Crystal, Case, Theory, E_surf [J/m2]
InSb-I(110) slab, 7.0 Å thick film, DFT (PBE), 0.4